Calculated properties

HSE06 gives Fe interstitial close to the Si(001)/Si$_{4}$O$_{5}$N$_{2}$ interface (0.2 Å into the Si from interface 2, bonded to 1 N + 4 Si at charge +2, bonded to 1 N + 5 Si at charge -1) (remark: one site in one model; one charge is only metastable; includes a wider rearrangement of the stack; not converged with the cell's size; includes rebonding) an energy level above the valence band of silicon for a vertical change of charge state from -1 to 0 of 0.89 eV, a relaxation energy after the vertical transition from charge -1 to 0 of 1.09 eV and a mass-weighted distortion ΔQ (0/-1) of 22.2 amu^½ Å.
HSE06 gives H interstitial close to the Si(001)/HfSiO$_{4}$ interface (0.1 Å into the amorphous HfSiO4 from interface 2, the lower (001) face of Si against HfSiO4, bonded to 2 Si at charge +1, bonded to 1 Si at charge -1) (remark: one site in one model; a metastable level; this method missed its lab check) an energy level above the valence band of silicon for a vertical change of charge state from 0 to -1 of 1.13 eV, a relaxation energy after the vertical transition from charge 0 to -1 of 0.44 eV, an energy level above the valence band of silicon for a vertical change of charge state from -1 to 0 of 0.20 eV, a relaxation energy after the vertical transition from charge -1 to 0 of 0.49 eV and a mass-weighted distortion ΔQ (0/-1) of 3.8 amu^½ Å.
HSE06 predicts that a near-interface Si vacancy in HfO$_{2}$/Si(001) (0.3 Å into the Si from interface 2, the lower (001) face of Si against HfO2, at a site bonded to 2 O + 2 Si) (remark: one site in one model; one charge is only metastable; includes a wider rearrangement of the stack; not converged with the cell's size; this method missed its lab check) has an energy level above the valence band of silicon for a vertical change of charge state from -2 to -1 of 1.31 eV, a relaxation energy after the vertical transition from charge -2 to -1 of 0.00 eV and a mass-weighted distortion ΔQ (-1/-2) of 2.0 amu^½ Å.
HSE06 gives interstitial H near the interface of SiO2 on Si(001) (model 2) (1.2 Å into the Si from interface 1, bonded to 2 Si at charge +1, bonded to 1 O at charge -1) (remark: one site in one model; this method missed its lab check; includes rebonding) an energy level above the valence band of silicon for a vertical change of charge state from +1 to 0 of 0.97 eV, a relaxation energy after the vertical transition from charge +1 to 0 of 0.42 eV, an energy level above the valence band of silicon for a vertical change of charge state from 0 to +1 of -0.07 eV, a relaxation energy after the vertical transition from charge 0 to +1 of 0.63 eV and a mass-weighted distortion ΔQ (+1/0) of 2.9 amu^½ Å.